According to HSE06 hybrid DFT, Hf15Co (Cmmm) (remark: doubtful: it includes the strain energy of another functional's geometry) has a formation energy of 0.22 eV per atom.